DFT results

At the r²SCAN level, a TiLuSi(001) slab [No. 129] (Lu termination above Si) shows a mean in-plane tensile surface stress of 1.3 N/m. According to r²SCAN, a Co3YBa4O12(110) slab [No. 12] (Ba termination above O and, on the other side, Y termination above Ba) has a mean surface energy γ of 1.16 J/m² and an average isotropic surface stress (positive = tensile) of 1.2 N/m. According to HSE06, a Be_B center in Sr2B5O9(OH)·H2O [No. 1] (Wyckoff site 1a, x = 0.35, y = 0.16, z = 0.42) has a trap level E_t − E_v (0/-) of 1.22 eV and a trap depth E_c − E_t (0/-) of 5.74 eV. At the r2SCAN+rVV10 with HSE06 band edges level, a Cs_Cd center in CdYCsSe3 [No. 63] (at the chemical potential limit most favorable to the defect) shows a defect formation energy with E_F halfway between the VBM and CBM of 2.44 eV. At the r²SCAN level, an AuNi4Tb(100) slab [No. 216] (a half-occupied layer of Au termination above 2 Ni) shows a specific surface energy of 1.94 J/m². At the r²SCAN level, Ta7LaO19 [No. 188] shows a formation energy from the elements of -3.21 eV atom⁻¹. At the r2SCAN with HSE06 band edges level, a Mg_Cu center in ScCuSrSe2S [No. 63] (at the chemical potential limit most favorable to the defect) (remark: further charges may be stable) shows a defect formation energy at the valence band maximum (q = +1) of -0.05 eV and a defect formation energy at the valence band maximum (q = 0) of 1.54 eV. According to r2SCAN with HSE06 band edges, a Mo_Y center in Y2MoO12Se3 [No. 2] (2i position, fractional coordinates 0.2, 0.18, 0.17) has an emission FWHM at 300 K for electron capture in charge state +2 of 0.58 eV. At the r2SCAN+rVV10 with HSE06 band edges level, C on O's site in PdSeO3 [P21/m] (site 2e at 0.29 0.25 0.94) (remark: further charges may be stable) shows an emission FWHM at 300 K for hole capture in charge state -1 of 0.41 eV. According to r²SCAN, the (011) surface of CsB3O5 [P212121] (ending in O over CsB) has a specific surface energy of 0.48 J/m². According to r²SCAN, a CuCo3P4O16(010) slab [No. 6] (2 O termination above Co2P2O4, 2 O and 2 O, from the bulk band edges) has an IP of 8.04 eV. According to r²SCAN, a disordered solid solution of Fe0.5Pd1.5MnAl [No. 139] has a mean separation between nearest-neighbor palladium and aluminum atoms of 2.65 Å. At the PBE0 level, the V_Ca–H_i complex in alpha-CaF2 shows an E_bind (V_Ca[-] + H_i[+] → (V_Ca-H_i)[0], positive if bound) of 1.82 eV and an E_bind (V_Ca[2-] + H_i[+] → (V_Ca-H_i)[-], positive if bound) of 2.17 eV. At the r2SCAN with HSE06 band edges level, an O_P center in HgP2 [No. 33] (Wyckoff position 4a at (0.01, 0.73, 0.15), chemical potentials most favourable to the defect) shows a defect formation energy with E_F halfway between the VBM and CBM of 1.93 eV. According to r2SCAN+rVV10 with HSE06 band edges, BiSr4I5 [No. 12] has a p-type pinning level above the valence band edge of 0.12 eV and an n-type doping limit (E_CBM − E_F) of -0.73 eV. At the r2SCAN with HSE06 band edges level, a Sr_i center in δ-SrSiO3 (at the chemical potential limit most favorable to the defect) (remark: further charges may be stable) shows a defect formation energy at the valence band maximum (q = +2) of -4.60 eV, a defect formation energy at the valence band maximum (q = +1) of 0.13 eV and a defect formation energy at the valence band maximum (q = 0) of 5.84 eV.